Computed values

4H-silicon carbide (space group P6₃mc, No. 186), substitutional beryllium impurity at the silicon site next to an interstitial hydrogen atom, 4H polytype, charge 0, spin 1/2, on the quasi-cubic site of Si, about C1 symmetry, nucleus: Si with 4 C at 1.87 to 1.92 Å, 1.87 Å from the atom with the most spin; HSE06; net unpaired spin inside the atomic Voronoi polyhedron 0.003 electrons; s contribution to the site's PAW-sphere spin magnetisation -0.003 electrons; atomic p spin population ρ_p (PAW sphere) -0.001 electrons; d-orbital spin population in the atom's PAW sphere 0.008 electrons